Calculated properties

r²SCAN+rVV10//rev-vdW-DF2 predicts that HCOOH(ad) → CHOH(ad) + O(ad) on EtCp/Ir(111) (EtCp precoverage 1.2 × 10¹⁴ cm⁻²) (1.61 nm² cell) (remark: not checked against measurements) has a reaction energy with each species adsorbed separately of 0.16 eV. rev-vdW-DF2 gives the reaction CHC* → C2* + H* on Al/Ru-terminated RuAl(110) (remark: not checked against measurements) a reaction energy with each species adsorbed separately of 0.30 eV. optB88-vdW//rev-vdW-DF2 predicts that the reaction CH3OH* → CH2OH* + H* on Rh(211) precovered with 1.7 (Cp) per nm² (1.78 nm² cell) (remark: not checked against measurements; the search may have missed a lower arrangement of the layer) has a reaction energy with each species adsorbed separately of -0.32 eV. optB88-vdW//rev-vdW-DF2 gives the reaction CH3* → CH2* + H* on Al-terminated NiAl(100) (remark: not checked against measurements) a reaction energy with each species adsorbed separately of -0.26 eV. r²SCAN+rVV10//rev-vdW-DF2 predicts that the reaction ZrBr$_4$* + SiCl$_3$* → ZrBr$_3$* + SiBrCl$_3$* on Si-terminated ZrSi$_2$(021) (axes c < a < b) (remark: this method puts whole depositions too far uphill) has a reaction energy with each species adsorbed separately of 0.96 eV. rev-vdW-DF2 gives SiH$_3$CH$_3$* → SiH$_2$CH$_3$* + H* on CoSi$_2$(111), Si-terminated, 0.7 iPr-DAD nm⁻² precoverage (1.49 nm² cell, iPr-dad: 1,4-diisopropyl-1,4-diazabutadiene) (remark: not checked against measurements) a reaction energy with each species adsorbed separately of -0.92 eV. r²SCAN+rVV10 predicts that the etch step (*Ge)2GeBr2 + HF(g) → (*Ge)GeBr2F + *GeH (HF breaking the Ge-Ge back bond; once the site has reacted with 1 Br2) on Br-terminated Ge(111) with one Br per top-layer Ge atom (1.25 nm² cell) (remark: not checked against measurements; an adsorbed atom starts beneath the surface; includes the strain of a crowded layer) has a reaction energy relative to the separated reactants, at the most favorable site found of -0.60 eV. optB88-vdW//rev-vdW-DF2 predicts that the reaction Hf(NH2)Br4* → Hf(NH)Br4* + H* on Hf/N-terminated HfN(100) (remark: this method puts whole depositions too far uphill) has a reaction energy with each species adsorbed separately of -0.36 eV. rev-vdW-DF2 gives the reaction Ta(CH3OH)(CH3O)2(NH2)* → Ta(CH3O)2(NH2)* + CH3OH* on N-terminated ε-TaN(10-11) (remark: this method puts whole depositions too far uphill) a reaction energy with each species adsorbed separately of -0.65 eV. r²SCAN+rVV10 gives the reaction O-H* + O-GeI3* → (O)2GeI2* + HI (later ligand exchange; following O-H* + GeI4 → O-GeI3* + HI; the grafted Ge is bonded to one O of the surface) on amorphous SiO$_2$ with a surface OH concentration of 4.1 per nm² (1.45 nm² cell) (remark: not checked against measurements; one patch of a glass that a learned potential made) a reaction energy to the separated products of 1.08 eV, an energy change of reaction up to the adsorbed products of 0.75 eV and an E$_{des}$ (product) of 0.33 eV. r²SCAN+rVV10 predicts that the etch step H2O2(g) → H2O (near the surface, with no covalent bond to it) + O (on the site's neighbour Si and a further Si), with the surface's Si-Si and P-Si parted (the first reaction of H2O2 near the Si-Si back bond of (*Si)2(*SiH)SiH; doped with P; P in place of a subsurface Si, two bonds from the site) on (2×1) Si(100) with one hydrogen atom chemisorbed on each atom of the surface dimers (1.18 nm² cell) (remark: not checked against measurements; a state is metallic, and so sensitive to the k-mesh; for very heavy doping, and the dopant's effect is uncertain by about 0.1 eV) has a reaction energy from separated reactants to product of -3.93 eV. r²SCAN+rVV10 gives the reaction Hf-O + H2O → Hf-OH + H-O of one molecule with one Hf-O bond in amorphous La2Hf2O7 (lowest found in a search over such bonds) (remark: this method missed its lab check on reaction energies; a learned potential made the glass; the search is unsure in glasses with a metal; may be too high, as the bonds picked for it gave no value; the attacked bond doesn't fully break; the energy may include a settling of the glass) a product-state energy with the free molecule plus empty glass as the zero of energy (negative = more stable) of -0.62 eV.